Task: estimate the HSE06+D3(BJ) result for Sb3AsO4F4 (space group P1, triclinic) (remark: doubtful: it relaxed to a cell whose proportions differ from the given one's by over 8%).
Answer: computed Eg 4.61 eV